{"formula": "Ti3B4", "sg": "Immm", "case": "(100) facet, 7.6 Å thick layer", "xc": "DFT-r2SCAN", "mean nearest-neighbor separation [angstrom]": 1.985, "distance between the top and bottom atomic planes of the slab [angstrom]": 6.198, "smallest interatomic separation [angstrom]": 1.710}
{"formula": "NbCrN", "sg": "P4/nmm", "case": "(110) surface, 6.4 Å film", "xc": "DFT-r2SCAN", "mean nearest-neighbor separation [angstrom]": 2.040, "distance between the top and bottom atomic planes of the slab [angstrom]": 4.570, "smallest interatomic separation [angstrom]": 1.990}
{"formula": "Ti6IrCo", "sg": "I4/mmm", "case": "(100) facet, 10.6 Å thick layer", "xc": "DFT-r2SCAN", "remark": "doubtful", "mean nearest-neighbor separation [angstrom]": 2.615, "distance between the top and bottom atomic planes of the slab [angstrom]": 8.559, "smallest interatomic separation [angstrom]": 2.494}
{"formula": "BaMg2Si2", "sg": "I4/mmm", "case": "(100) facet, 9.2 Å thick layer", "xc": "DFT-r2SCAN", "mean nearest-neighbor separation [angstrom]": 2.720, "distance between the top and bottom atomic planes of the slab [angstrom]": 7.010, "smallest interatomic separation [angstrom]": 2.383}
{"formula": "Ca2VO4", "sg": "Pbam", "case": "(010) surface, 9.2 Å film", "xc": "DFT-HSE06", "mean nearest-neighbor separation [angstrom]": 2.008, "distance between the top and bottom atomic planes of the slab [angstrom]": 7.902, "smallest interatomic separation [angstrom]": 1.797}
{"formula": "TiCo2NiSi2", "sg": "Pmn21", "case": "(100) facet, 5.4 Å thick layer", "xc": "DFT-r2SCAN", "mean nearest-neighbor separation [angstrom]": 2.266, "distance between the top and bottom atomic planes of the slab [angstrom]": 3.961, "smallest interatomic separation [angstrom]": 2.192}
{"formula": "YSc4Ir5", "sg": "P4/mmm", "case": "(101) surface, 9.5 Å film", "xc": "DFT-r2SCAN", "mean nearest-neighbor separation [angstrom]": 2.653, "distance between the top and bottom atomic planes of the slab [angstrom]": 8.442, "smallest interatomic separation [angstrom]": 2.542}
{"formula": "rock-salt lead polonide", "case": "(001) facet, 6.6 Å thick layer", "xc": "DFT-HSE06", "mean nearest-neighbor separation [angstrom]": 3.074, "distance between the top and bottom atomic planes of the slab [angstrom]": 3.528, "smallest interatomic separation [angstrom]": 3.074}
{"formula": "CrPO5", "sg": "P4/n", "case": "two-dimensional structure, 1-layer", "xc": "r2SCAN+rVV10", "mean nearest-neighbor separation [angstrom]": 1.533, "a [angstrom]": 5.765}
{"formula": "Pb2Cd2SnSe5", "sg": "R-3m", "case": "(010) surface, 8.4 Å film", "xc": "DFT-HSE06", "mean nearest-neighbor separation [angstrom]": 2.713, "distance between the top and bottom atomic planes of the slab [angstrom]": 7.128, "smallest interatomic separation [angstrom]": 2.625}
{"formula": "RhPoBr", "sg": "C2/m", "case": "two-dimensional structure, 2 monolayers", "xc": "HSE06+D3", "mean nearest-neighbor separation [angstrom]": 2.631, "height difference Δz between the highest and lowest atoms [angstrom]": 8.975, "mean interlayer spacing ⟨d⟩ [angstrom]": 6.063}
{"formula": "ScSb3Se4Te2", "sg": "Cm", "case": "two-dimensional structure, 1-layer", "xc": "r2SCAN+D3(BJ)", "mean nearest-neighbor separation [angstrom]": 2.784, "height difference Δz between the highest and lowest atoms [angstrom]": 6.876, "a [angstrom]": 4.041, "cell length b [angstrom]": 7.098}